Computed values

HfWO4 in P-1, (100) surface by r2SCAN meta-GGA → surface formation energy 1.56 J m-2
Nd₃B₂N₄(121) surface in Immm, no. 71 by r2SCAN meta-GGA → surface formation energy 1.28 J m-2
InNi₂Zr₂(110) surface in P4/mbm, no. 127, nonmagnetic calculation by r2SCAN meta-GGA → surface formation energy 1.90 J m-2
AlYSe₃(101) surface in Pm, no. 6 by r2SCAN meta-GGA → surface formation energy 0.39 J m-2
PbGa2Te4 in Cccm, (010) surface by r²SCAN+rVV10 → surface formation energy 0.28 J m-2
perovskite CdVO3 in Pnma, (120) surface by r2SCAN meta-GGA → surface formation energy 0.70 J m-2
Sc3AsTe2 in C2/m, (131) surface by r²SCAN+rVV10 → surface formation energy 0.66 J m-2
Cu₂Hf(0001) surface in P6/mmm, no. 191 by r2SCAN meta-GGA → surface formation energy 1.95 J m-2
Mo₂MgO₇(001) surface in P2₁/c, no. 14 by r2SCAN meta-GGA → surface formation energy 0.21 J m-2
Ga₂Co₃Y(202̄1) surface in P6/mmm, no. 191 by r2SCAN meta-GGA → surface formation energy 1.67 J m-2
InSb₂S₄I(101̄) surface in C2/m, no. 12 by r2SCAN meta-GGA → surface formation energy 0.11 J m-2
V₄FeNiO₁₂(310) surface in C2, no. 5 by r2SCAN meta-GGA (remark: may be polar) → surface formation energy 0.62 J m-2
Ta11OsSi24 in C2, (11-2) surface by r2SCAN meta-GGA → surface formation energy 2.01 J m-2
Hg₃Ca₄Sb(211) surface in Im3̄m, no. 229 by r2SCAN meta-GGA → surface formation energy 0.69 J m-2
LaAgF4 in P-6, (10-12) surface by r2SCAN meta-GGA → surface formation energy 0.60 J m-2
Zr2SnN in P63/mmc, (10-12) surface by r2SCAN meta-GGA → surface formation energy 1.50 J m-2